Simulation summary

crystal; space group; system; method; strain-induced change in total energy [meV/atom]; average of the two in-plane principal stresses (tension taken as positive) [GPa]
alpha-Si3N4; P31c; +3% biaxial strain in the (11-20) plane; PET-OMat-S (machine-learned potential); 26.20; 12.82